{"compound": "orthorhombic LiMgN", "system": "(001)-oriented surface, 7.5 Å thick film", "method": "PBEsol", "mean distance to the nearest neighbour [Å]": 1.977, "distance between the film's outermost nuclei [Å]": 6.763, "shortest distance between two atoms [Å]": 1.828}